{"formula": "non-crystalline HfO2 with 6.7 surface OH groups per square nanometer", "case": "reaction Hf(MeCp)2Me2 → Hf(MeCp)2Me* + Me* (Hf(MeCp)2Me2 = dimethylbis(methylcyclopentadienyl)hafnium), supercell area 1.19 nm², p_gas = 10 Pa", "xc": "transition-state theory on r2SCAN+rVV10", "remark": "this method missed its lab check on sticking probabilities; a lower path may exist; crowded by its periodic images; one patch of a glass that a learned potential made; other bonds change too; with estimated vibrations", "log10 of the forward prefactor in s⁻¹ at 250 °C, with the adsorbed state as the initial state": 11.6, "log10(k/s⁻¹) from the adsorbed state at 250 °C": -2.3}
{"formula": "α-cristobalite SiO2(101) slab terminated with chlorine at 4.9 atoms/nm²", "case": "reaction Cl* + aniline → NHPh* + HCl, A = 1.63 nm² per cell", "xc": "r2SCAN+rVV10", "product-state length of the newly formed N–Si bond [angstrom]": 1.69}
{"formula": "gas-phase reaction Ru(C2H5)Cp(CO)2 + SiH(NH2)3 → RuH(C2H5)(CO)2 + Si(NH2)3(cyclo[CHCHCHCHCH])", "case": "second reactant: a molecular model of a hydride on nitride; surface modeled: silicon nitride", "xc": "transition-state theory with Eckart tunneling on PBE0-D3(BJ)//ωB97X-D3(BJ)", "remark": "not checked against measurements; another of the model's groups binds in the highest saddle, which may lie too low", "base-10 logarithm of the limiting high-pressure rate constant k_∞ in cm³ molecule⁻¹ s⁻¹ at 100 °C": -36.6, "base-10 logarithm of the limiting high-pressure rate constant k_∞ in cm³ molecule⁻¹ s⁻¹ at 200 °C": -32.4, "base-10 logarithm of the limiting high-pressure rate constant k_∞ in cm³ molecule⁻¹ s⁻¹ at 300 °C": -29.7, "base-10 logarithm of the limiting high-pressure rate constant k_∞ in cm³ molecule⁻¹ s⁻¹ at 400 °C": -27.8}
{"formula": "symmetric [1-10] tilt grain boundary on the (221) plane in rutile TiO2", "xc": "DFT (r2SCAN)", "remark": "not checked against measurements; may depend on the cell's size", "grain boundary energy [J m-2]": 1.045, "BFV (boundary free volume per unit area) [angstrom]": 1.00}
{"formula": "amorphous InGaO_x (In/Ga = 3/1)", "case": "O atom (neighbours Ga at 1.80 Å (which has 3 O), In at 2.20 Å (6 O), In at 2.22 Å (6 O); 2.91 Å from the defect) at an O vacancy (charge +1; the missing O was bonded to 1 In and 2 Ga; nearest metals Ga at 1.7 Å, In at 2.1 Å, Ga at 2.4 Å, Ga at 2.7 Å and Ga at 3.5 Å)", "xc": "DFT (r2SCAN)", "remark": "a learned potential made the glass; this form is never the stable one in HSE06", "s-orbital spin population in the atom's PAW sphere [electrons]": 0.006, "p contribution to the atom's net spin in its projector augmented-wave (PAW) sphere [electrons]": 0.106}
{"formula": "bare Pt(111) substrate", "case": "ordered monolayer of the thiol C18H38S (R-SH → RS* + ½ H2, R = octadecyl), coverage 3.75 molecules nm⁻², 1 per surface cell", "xc": "r2SCAN+rVV10 on rev-vdW-DF2 geometries", "remark": "this kind of calculation missed its lab check; such changes were mostly too negative", "work function difference (coated minus uncoated) [eV]": -2.08}
{"formula": "interstitial N at the coincidence interface of tetragonal MoSi2(110) with β-Si3N4(0001)", "case": "0.53 nm² of interface per solute atom, surface cell ratio 3:1, relative rotation 29.9°, residual Si3N4 strain 3.1% / 2.8%", "xc": "DFT (r2SCAN)", "remark": "not checked against measurements; an idealized interface, with no sites tried inside the Si3N4; the fracture surfaces are metastable", "energy to move a solute from an interstitial site in bulk MoSi2 to the MoSi2 fracture surface (negative if bound) [eV]": -4.47}
{"formula": "TiN", "sg": "Fm-3m", "case": "freestanding 1.8-nm-thick (110)-oriented thin film, number of atomic layers N = 12", "xc": "PBEsol on rescaled r2SCAN geometries", "remark": "this method missed its lab check on elements' work functions", "WF [eV]": 3.12}
{"formula": "a-InGaZnO (In:Ga:Zn = 1:3:2)", "case": "O atom (bonded to 2 Ga and 1 Zn; 2.75 Å from the defect) at interstitial H (charge -1; as H on metal; nearest metals In at 1.8 Å, Ga at 2.7 Å, Ga at 2.7 Å, Zn at 2.8 Å and Zn at 2.9 Å)", "xc": "HSE06 on r2SCAN geometries", "remark": "such values missed their lab check; a learned potential made the glass; usually not the lowest form at this charge", "¹⁷O quadrupolar coupling constant C_Q [MHz]": 5.71}
{"formula": "B-Nb2O5", "sg": "C2/c", "case": "interstitial Mg", "xc": "DD-RSH-CAM", "remark": "a lower state may be missing; this method missed its lab check on levels", "no-phonon line energy for hole trapping by the defect in charge state +1 [eV]": 4.37, "lattice relaxation energy for hole capture by the +1 charge state [eV]": 0.94, "mean phonon energy ħω for hole capture at q = +1 [meV]": 92, "lower bound on the Huang–Rhys factor S for hole capture in charge state +1": 10.2, "crossing-point barrier for nonradiative multiphonon hole capture by the center in charge state +1 [eV]": 3.16, "PL peak position for radiative hole capture by the +1 charge state [eV]": 3.44}
{"formula": "NiAl", "sg": "Pm-3m", "case": "Pd on the Ni site", "xc": "DFT (r2SCAN)", "defect relaxation volume (216-site supercell) [Å3]": 5.6, "separation between the defect atom and its nearest Al neighbour [angstrom]": 2.54, "Q_Bader(Pd), defect atom [e]": -2.33}
{"formula": "Cl on Se's site beside a vacancy of Se in the same plane in free-standing monolayer 2H-WSe2", "xc": "hybrid DFT (HSE06)", "remark": "such values missed their lab check", "donor level (+/0) above E_v [eV]": 0.79, "donor level (+/0) below E_c [eV]": 1.29, "ε(+1/0) − E_vac [eV]": -4.68, "acceptor level (0/−) above E_v [eV]": 1.76, "acceptor level (0/−) below E_c [eV]": 0.31, "ε(0/-1) − E_vac [eV]": -3.71}
{"formula": "Mo(110)-(2×1)-O (θ = 1/2, 3-fold hollow sites)", "case": "C atom (bonded to 2 H and 2 C; one of 2 alike) of intact adsorbed butanal, adsorbed at an areal density of 0.89/nm²", "xc": "PBEsol ΔSCF on r2SCAN+rVV10 geometries", "remark": "its lab check passed, but had no case like this", "Fermi-referenced C 1s XPS binding energy calibrated to a single measured peak [eV]": 284.40}
{"formula": "amorphous SiO2 with one OH group to six Si (modelled as Si36O75H6)", "case": "one HCl molecule, at one cell's bottleneck, in a ring of 10 Si and 10 O atoms, centred 0.68 Å from the nearest atom of the undisturbed glass, closest contact H to O 1.56 Å", "xc": "PBE0-D3(BJ) on r2SCAN+rVV10 geometries", "remark": "not checked against measurements; the glass is a bond-switching model; the top is approximate, as no saddle converged", "activation energy for permeation, from the gas phase to the top of the easiest path through the glass [eV]": 1.74, "migration energy E_m (deepest site to the peak of the lowest-barrier path across the glass) [eV]": 2.17}
{"formula": "loss of one I atom from adsorbed SiFI2 to the surface, forming SiFI* and I*, on Si-terminated TaSi2(10-12)", "xc": "optB88-vdW//rev-vdW-DF2", "remark": "the same calculation in rev-vdW-DF2 missed its lab check", "forward barrier E_a,fwd, referenced to the adsorbed reactant [eV]": 0.11}
{"formula": "gaseous Fe(PF3)3", "case": "name: tris(trifluorophosphine)iron", "xc": "ωB97M-V//ωB97X-D3(BJ)", "ΔE for cation relaxation from the neutral equilibrium structure [eV]": -1.39}
{"formula": "non-crystalline Al2O3 carrying 7.2 OH per nm² of surface", "case": "C atom (bonded to 3 H and Ga; one of 3 alike) of intact adsorbed GaMe3, adsorbed at an areal density of 0.90/nm²", "xc": "r2SCAN ΔSCF on r2SCAN+rVV10 geometries", "remark": "its lab check passed, but had no case like this; one small patch, and a learned potential made the glass; the surface is metastable, as it has a lower form; a bond of the surface opens", "C 1s XPS peak position on a binding-energy scale zeroed at the adsorbate-free surface's vacuum level and calibrated with one measured line [eV]": 288.17}
{"formula": "Zn_Mo point defect in suspended monolayer 2H-MoS2", "xc": "rev-vdW-DF2", "remark": "a lower bound, as the guest's own compounds aren't counted; not checked against measurements", "zero-charge defect formation energy, molybdenum-rich growth conditions, bulk hcp Zn as reference phase [eV]": 5.44, "zero-charge defect formation energy, sulfur-rich growth conditions, bulk hcp Zn as reference phase [eV]": 2.77}
{"formula": "gaseous Ru(cod)(C6H4F2) (C6H4F2 has SMILES Fc1ccc(F)cc1)", "case": "from the crystal with space group P212121, 4 formula units per primitive cell", "xc": "rev-vdW-DF2", "electric dipole moment [D]": 0.87, "average Ru–C bond length [angstrom]": 2.205}
{"formula": "InGaZnO4 in the amorphous phase", "case": "O atom (bonded to 3 In and 1 Ga at 2.07 to 2.27 Å), melt-quench model no. 8, without defects", "xc": "r2SCAN with semicore states", "remark": "such values missed their lab check; a learned potential made the glass", "¹⁷O quadrupolar coupling constant C_Q [MHz]": -2.27}
{"formula": "adlayer of MoCp on Si-terminated hexagonal MoSi2(10-11)", "case": "in-plane cell area 1.78 nm²", "xc": "r2SCAN+rVV10//rev-vdW-DF2", "remark": "not checked against measurements; the surface itself rearranges; may be too high, as it was run without spin", "ΔE_f per adsorbate at 3.4 nm^-2 vs. Mo(s), CH4(g), H2(g), mean [eV]": 4.96, "ΔE_f per adsorbate at 4.5 nm^-2 vs. Mo(s), CH4(g), H2(g), mean [eV]": 5.67}
{"formula": "oxygen vacancy near the Al2O3/GaN(0001) interface", "case": "3.1 Å into amorphous Al2O3 from interface 1 (Ga face, (0001), of GaN), site bonded to 3 Al", "xc": "hybrid DFT (HSE06)", "remark": "one site in one model", "net spin magnetic moment in charge state 0 [μ_B]": 0.00, "minimum aluminum–aluminum separation across the vacancy in the 0 charge state [angstrom]": 2.93}
{"formula": "AlN", "case": "Al-on-N antisite, charge -1, spin 1/2, about Cs symmetry, nucleus: N with 4 Al at 1.84 to 1.90 Å, 3.21 Å from the atom with the most spin, mean of 2 alike", "xc": "PBEsol on HSE06 geometries", "isotropic part of the nitrogen-14 hyperfine tensor [MHz]": 3.60, "nitrogen-14 anisotropic hyperfine parameter (A∥ − a)/2 [MHz]": 0.68, "C_Q(¹⁴N) [MHz]": -0.79, "site spin magnetisation (Voronoi-cell integration) [electrons]": 0.014}
{"formula": "Si-N bond scission by aqueous HF in Si(NH2)2F-NHSiH3 (a model cluster for Si3N4)", "case": "with 4 extra explicit water molecules and 1 M etchant, via an associative route", "xc": "ωB97M-V/SMD//B3LYP-D4", "remark": "this method missed its lab check", "Gibbs free energy change for forming the third intermediate (adduct) from the isolated reactants at 25 °C [kJ/mol]": -80.1, "Gibbs free energy of the fourth intermediate (adduct) relative to the separated reactants at 25 °C [kJ/mol]": -39.0, "G(fifth intermediate, adduct) − G(separated reactants) at 25 °C [kJ/mol]": -43.6, "G_rel of the 6th TS (Si–N bond scission, T = 25 °C, zero at separated reactants) [kJ/mol]": -36.1, "Gibbs energy ΔG of the post-reactive complex relative to the reactants at infinite separation (25 °C) [kJ/mol]": -73.5}